When cubic IrRbKCsH6 [F-43m, no. 216] is calculated with r2SCAN meta-GGA, the electron band mass is 0.64 m_e.
When monoclinic Al4N3P [Pm, no. 6] is calculated with TASK, the electron band mass is 0.29 m_e.
We ran mBJ on tetragonal SnCaN2 [P4/nmm, no. 129] and found that its electron band mass is 0.29 m_e.
When Be2Cd2STe3 [P-4m2] is calculated with PBEsol+D3, the electron band mass is 0.14 m_e.
We ran HSE06 hybrid DFT on rhombohedral Ga3InSb4 [R3m, no. 160] and found that its electron band mass is 0.03 m_e.
When rhombohedral RhLiS2 [R-3m, no. 166] is calculated with mTASK, the electron band mass is 0.88 m_e.
We ran AK13 on tetragonal Zn2PbBeS4 [I-42m, no. 121] and found that its electron band mass is 0.39 m_e.
We ran r2SCAN+rVV10 on MgGa2SnN4 [I-42m] and found that its electron band mass is 0.16 m_e.
When MgCdHgSe3 [Cm] is calculated with HLE16, the electron band mass is 0.20 m_e.
We ran r2SCAN meta-GGA on monoclinic IrSiS [P21/c, no. 14] (remark: doubtful) and found that its electron band mass is 1.12 m_e.
We ran DFT (PBEsol) on HfPdPb [F-43m] (remark: doubtful: the gap is so narrow that the bands may be inverted) and found that its electron band mass is 0.48 m_e.
We ran r2SCAN+D3(BJ) on Mg3Cd3HfO8 [C2/m] and found that its electron band mass is 0.28 m_e.
We ran r2SCAN+D3(BJ) on monoclinic MoW3S7O [Pm, no. 6] and found that its electron band mass is 0.63 m_e.
When rhombohedral CdRb2Cs2P2 [R-3m, no. 166] is calculated with r2SCAN meta-GGA, the electron band mass is 0.31 m_e.
We ran HSE06 hybrid DFT on CsLaPbF6 [P3] and found that its electron band mass is 1.44 m_e.
When orthorhombic Li2Na2K4Te3Se [Fmm2, no. 42] is calculated with DFT (PBEsol), the electron band mass is 0.23 m_e.